compound & symmetry & system & method & ΔE$_f$ [eV atom⁻¹] \\
\hline
IrScSbTe$_5$ & P4/nmm & - & r2SCAN+rVV10 & -0.3 \\
ZrNb2MoAs4 & Pm & - & r²SCAN & -0.7 \\
pyrochlore Os$_2$Ca$_2$O$_7$ & - & - & HSE & -1.8 \\
Ti$_3$Sb$_2$S$_8$ & R$\bar{3}$m & - & HSE06+D3 & -1.0 \\
Cu4VO4 & C2/c & - & r2SCAN+U & -1.1 \\
Nd$_2$Tb$_4$O$_{10}$ & C2/m & - & r²SCAN & -3.5 \\
titanium tungsten nitride Ti$_3$WN$_6$ & P2/m & spin polarization neglected & r²SCAN & -1.2 \\
lithium tungsten technetium oxide Li$_2$WTcO$_6$ & R3 & - & r2SCAN+U & -2.1 \\
chromium niobium oxide CrNbO$_5$ & P$\bar{1}$ & - & r2SCAN+U+rVV10 & -2.3 \\
bismuth cobalt manganese oxide BiCoMn$_2$O$_6$ & P4$_2$/n & - & r2SCAN+U+rVV10 & -1.6 \\
SrTiC & P4/nmm & - & r²SCAN & -0.5 \\
AlCrO4F & Cmc21 & - & r2SCAN+rVV10 & -2.5 \\
CaAlSn5 & C2/m & - & r²SCAN & -0.2 \\
intermetallic Ru$_3$Ir & P6$_3$/mmc & - & r²SCAN & 0.0 \\
Lu2BeO4 & I-42d & - & r²SCAN & -3.5 \\
CuNiFeSnO5 & Pmn21 & - & r2SCAN+U & -1.5 \\